Simulation summary

rock salt NaCl [Fm-3m, no. 225], +2.25% biaxial strain in the (110) plane by DFT (r2SCAN) -> mean electron mass 0.41 m_e
orthorhombic FeP4 [C222_1, no. 20] by TASK -> mean electron mass 0.55 m_e
monoclinic C5H5FBrN [P2_1/m, no. 11], at 1.5 GPa by rVV10 -> mean electron mass 1.78 m_e
Si2CN4 [Aea2], -0.5% uniaxial strain along [010] by DFT (r2SCAN) -> mean electron mass 1.00 m_e